Computed values

* tetragonal LaMg2In2 [#129]: DFT-r2SCAN ρλ product along the least favorable axis 50.9 ×10⁻¹⁶ Ω m²